Computed values

gaseous GaMe3(OMe2), name: (dimethyl ether)trimethylgallium by G0W0@ωB97X-D3(BJ)//ωB97X-D3(BJ) (remark: not checked against measurements) → BE of occupied level 2 (levels counted from the highest, degeneracies grouped) 11.3 eV, BE of occupied level 3 (levels counted from the highest, degeneracies grouped) 12.4 eV, BE of occupied level 4 (levels counted from the highest, degeneracies grouped) 13.0 eV, BE of occupied level 5 (levels counted from the highest, degeneracies grouped) 13.4 eV, BE of occupied level 6 (levels counted from the highest, degeneracies grouped) 13.9 eV, BE of occupied level 7 (levels counted from the highest, degeneracies grouped) 14.5 eV
gaseous ZnMe(CF3), name: methyl(trifluoromethyl)zinc by G0W0@ωB97X-D3(BJ)//ωB97X-D3(BJ) (remark: not checked against measurements) → BE of occupied level 2 (levels counted from the highest, degeneracies grouped) 12.2 eV, BE of occupied level 3 (levels counted from the highest, degeneracies grouped) 14.2 eV, BE of occupied level 4 (levels counted from the highest, degeneracies grouped) 14.6 eV, BE of occupied level 5 (levels counted from the highest, degeneracies grouped) 15.1 eV, BE of occupied level 6 (levels counted from the highest, degeneracies grouped) 16.2 eV, BE of occupied level 7 (levels counted from the highest, degeneracies grouped) 17.3 eV
gaseous MgH(iPr), name: hydrido(isopropyl)magnesium by G0W0@ωB97X-D3(BJ)//ωB97X-D3(BJ) (remark: not checked against measurements) → BE of occupied level 2 (levels counted from the highest, degeneracies grouped) 10.6 eV, BE of occupied level 3 (levels counted from the highest, degeneracies grouped) 11.8 eV, BE of occupied level 4 (levels counted from the highest, degeneracies grouped) 11.8 eV, BE of occupied level 5 (levels counted from the highest, degeneracies grouped) 13.4 eV, BE of occupied level 6 (levels counted from the highest, degeneracies grouped) 13.8 eV, BE of occupied level 7 (levels counted from the highest, degeneracies grouped) 14.7 eV
gaseous GaCl3(NMe3), name: trichloro(trimethylamine)gallium by G0W0@ωB97X-D3(BJ)//ωB97X-D3(BJ) (remark: not checked against measurements) → BE of occupied level 2 (levels counted from the highest, degeneracies grouped) 11.2 eV, BE of occupied level 3 (levels counted from the highest, degeneracies grouped) 11.3 eV, BE of occupied level 4 (levels counted from the highest, degeneracies grouped) 11.5 eV, BE of occupied level 5 (levels counted from the highest, degeneracies grouped) 12.3 eV, BE of occupied level 6 (levels counted from the highest, degeneracies grouped) 12.7 eV, BE of occupied level 7 (levels counted from the highest, degeneracies grouped) 14.4 eV
gaseous AlCl2(OiPr), name: dichloro(isopropoxo)aluminium by G0W0@ωB97X-D3(BJ)//ωB97X-D3(BJ) (remark: not checked against measurements) → BE of occupied level 2 (levels counted from the highest, degeneracies grouped) 11.1 eV, BE of occupied level 3 (levels counted from the highest, degeneracies grouped) 12.1 eV, BE of occupied level 4 (levels counted from the highest, degeneracies grouped) 12.2 eV, BE of occupied level 5 (levels counted from the highest, degeneracies grouped) 12.5 eV, BE of occupied level 6 (levels counted from the highest, degeneracies grouped) 12.7 eV, BE of occupied level 7 (levels counted from the highest, degeneracies grouped) 13.3 eV
gaseous SbH2(NEtMe), name: (ethylmethylamido)dihydridoantimony by G0W0@ωB97X-D3(BJ)//ωB97X-D3(BJ) (remark: not checked against measurements) → BE of occupied level 2 (levels counted from the highest, degeneracies grouped) 9.5 eV, BE of occupied level 3 (levels counted from the highest, degeneracies grouped) 11.6 eV, BE of occupied level 4 (levels counted from the highest, degeneracies grouped) 12.0 eV, BE of occupied level 5 (levels counted from the highest, degeneracies grouped) 12.6 eV, BE of occupied level 6 (levels counted from the highest, degeneracies grouped) 13.2 eV, BE of occupied level 7 (levels counted from the highest, degeneracies grouped) 14.0 eV
gaseous AlFI2, name: fluorodiiodoaluminium by G0W0@ωB97X-D3(BJ)//ωB97X-D3(BJ) (remark: not checked against measurements) → BE of occupied level 2 (levels counted from the highest, degeneracies grouped) 10.5 eV, BE of occupied level 3 (levels counted from the highest, degeneracies grouped) 10.9 eV, BE of occupied level 4 (levels counted from the highest, degeneracies grouped) 11.7 eV, BE of occupied level 5 (levels counted from the highest, degeneracies grouped) 13.4 eV, BE of occupied level 6 (levels counted from the highest, degeneracies grouped) 15.4 eV, BE of occupied level 7 (levels counted from the highest, degeneracies grouped) 16.9 eV
gaseous SbCl2Br, name: bromodichloroantimony by G0W0@ωB97X-D3(BJ)//ωB97X-D3(BJ) (remark: not checked against measurements) → BE of occupied level 2 (levels counted from the highest, degeneracies grouped) 11.1 eV, BE of occupied level 3 (levels counted from the highest, degeneracies grouped) 11.8 eV, BE of occupied level 4 (levels counted from the highest, degeneracies grouped) 12.2 eV, BE of occupied level 5 (levels counted from the highest, degeneracies grouped) 13.1 eV, BE of occupied level 6 (levels counted from the highest, degeneracies grouped) 13.7 eV, BE of occupied level 7 (levels counted from the highest, degeneracies grouped) 14.0 eV